First-principles data

## Cd4SSe2Te [Amm2]
AM05 results
theoretical HOMO-LUMO gap: 0.148 eV

## zinc molybdate [P2/c], tungsten dopant on a zinc site, 1 in 4
PBE0-1/3 results
theoretical HOMO-LUMO gap: 2.160 eV

## Al2Ga4N3P3 [R3], neutral nitrogen-on-phosphorus antisite (site 3 of 3), 24-atom cell
DFT-HSE06 results
theoretical HOMO-LUMO gap: 0.000 eV

## Rh3ScC [Pm-3m]
DFT-HSE06 results
theoretical HOMO-LUMO gap: 0.075 eV

## Al4Mn3YO12 [Im-3], nickel dopant on a manganese site, 1 in 6
DFT-HSE06 results
remark: not the ground state
theoretical HOMO-LUMO gap: 2.763 eV
net magnetic moment of the simulation cell (spin only): 21 Bohr magnetons
largest atomic spin magnetic moment: 3.827 Bohr magnetons

## SnAuAs [P1], neutral tin-on-arsenic antisite, 36-atom cell
DFT-r2SCAN results
theoretical HOMO-LUMO gap: 0.000 eV

## Ga2Se2Te [I41md], Sn substituting for Te, 1 in 8
DFT-PBEsol results
theoretical HOMO-LUMO gap: 0.606 eV

## Ta2Ba4O9 [P6_3/m], iridium dopant on a tantalum site, 1 in 4
r2SCAN0 results
theoretical HOMO-LUMO gap: 2.445 eV
net magnetic moment of the simulation cell (spin only): 2 Bohr magnetons
largest atomic spin magnetic moment: 1.245 Bohr magnetons

## ordered Hf0.5Ti0.5Zn [P4/mmm], scandium dopant on a titanium site, 1 in 8
DFT-HSE06 results
theoretical HOMO-LUMO gap: 0.000 eV

## ordered Cd1.5Zn0.5SnO4 [Pm], neutral tin vacancy (site 1 of 2), 28-atom cell
DFT-HSE06 results
theoretical HOMO-LUMO gap: 0.741 eV
net magnetic moment of the simulation cell (spin only): 4 Bohr magnetons
largest atomic spin magnetic moment: 0.729 Bohr magnetons

## Rh2BaSi9 [P-1]
DFT-PBEsol results
theoretical HOMO-LUMO gap: 0.085 eV

## ordered W0.75Mo0.25S1.25Te0.75 [P3m1], selenium dopant on a tellurium site (site 1 of 3), 1 in 9
r2SCAN+rVV10 results
theoretical HOMO-LUMO gap: 0.017 eV